First-principles data

NbTi2Sb in P4/mmm, tetragonal; PET-OMat-S (machine-learned potential) (remark: without LO-TO splitting); highest phonon wavenumber at q = 0 (without LO–TO splitting) 244 cm^-1
AuLa2LiO2Te2 in P-4m2, tetragonal, cell parameters taken from LiLa2AuO2Se2; PBEsol; bulk modulus B0 109 GPa
Dy2O2Se in P-3m1, trigonal; HSEsol; density of states within about 0.2 eV of the Fermi energy 1.096 states/eV per atom; spin polarization around the Fermi energy -100 %; largest atomic spin magnetic moment 4.901 μB; vs experiment: ordered moment 9 μB (for Dy, 1.5 K)
CrMg2N3 in C2/c, monoclinic; r2SCAN; Hill shear modulus 76.78 GPa; polycrystalline Young's modulus (Hill) 198.4 GPa; largest atomic spin magnetic moment 1.025 μB; Hill-averaged Poisson ratio 0.292; polycrystalline longitudinal sound velocity 8.538 km s⁻¹; shear sound speed (polycrystalline) 4.625 km s⁻¹
Zr4WC4 in I4/m; PET-OMat-S (machine-learned potential); Hill shear modulus 134.1 GPa; polycrystalline Young's modulus (Hill) 326.3 GPa; elastic constant C11 391.4 GPa; elastic constant C12 98.87 GPa; elastic constant C13 93.24 GPa; elastic constant C33 373.9 GPa
ZnPd6Ta in P4/mmm, tetragonal; HSE06; ΔHf -0.63 eV per atom
Al6YBN8 in P3m1, trigonal; HSE06+BSE; EB of the lowest-lying direct exciton 0.444 eV; photon energy of the first optically allowed exciton resonance 3.357 eV; real part of the complex refractive index at 589 nm with excitonic effects 2.442
vacancy-ordered double perovskite Rb2PtCl6 in Fm-3m, +1% biaxial strain in the (001) plane; r2SCAN; static relative permittivity 5.7
C4Se6 in P21/c, monoclinic, at 2 GPa; PBE0; calculated energy gap 2.34 eV
WRu2Ga in P4/mmm; vdW-DF-cx; density of states within about 0.2 eV of the Fermi energy 0.638 states/eV per atom; mean Fermi velocity ⟨vF⟩ 4.705 10⁵ m/s
RhCaO6Br in P312, trigonal, +2.4% (0001) biaxial strain, out-of-plane dimension fixed; PBEsol; E_strain 13.70 meV per atom; mean in-plane normal stress in the tension-positive convention 7.199 GPa
NiPdZr2Si4 in Pm, monoclinic; LDA; calculated energy gap 0.00 eV
Ru6NbTi5 in Immm, orthorhombic; PBEsol; density of states within about 0.4 eV of the Fermi energy 0.467 states/eV per atom; Hill shear modulus 110.3 GPa; polycrystalline Young's modulus (Hill) 286.7 GPa; Hill-averaged Poisson ratio 0.300; polycrystalline longitudinal sound velocity 6.529 km s⁻¹; shear sound speed (polycrystalline) 3.493 km s⁻¹
Sn4AlCu3La2 in P-4m2, tetragonal; PBEsol; mean atomic volume 21.5 Å³/atom
γ-MnS, at 4.5 GPa; mBEEF (remark: not the ground state); largest atomic spin magnetic moment 4.456 μB; vs experiment: MnS (wurtzite, P63mc) at ambient pressure: ordered moment 5 μB (for Mn)
BiLa4Mg4Sb3O2 in Amm2, orthorhombic; PBEsol; ΔHf -1.37 eV per atom
Li2InBiBr6 in R-3; r2SCAN; lowest optical-branch frequency at the BZ center (negative for an imaginary mode) 36.93 cm^-1
V2S3 in R-3c, rhombohedral; r2SCAN; mean atomic volume 15.6 Å³/atom
Ag4Cd2SiGeS8 in Pm, -2% biaxial strain in the (001) plane; HSE06; maximum first-shell Si–neighbour separation r_max 2.135 Å; lattice strain perpendicular to the (001) planes 2.250 %
LaCdIn2Al4 in P4/mmm, -1.5% uniaxial strain along [110]; HSE06; calculated energy gap 0.00 eV
Ni8Co4Fe in C2/m, monoclinic; PBEsol; polycrystalline longitudinal sound velocity 6.471 km s⁻¹; shear sound speed (polycrystalline) 3.558 km s⁻¹; θD^el 540.1 K
HfBa2O4 in I4/mmm, tetragonal, -1% isotropic strain within the (110) plane; WC; calculated lowest direct bandgap 3.519 eV
BiBa2I in R-3m, rhombohedral; evGW0@r2SCAN; calculated energy gap 1.86 eV
MnCdTe2 in Cm, monoclinic; r2SCAN; mean atomic volume 33.4 Å³/atom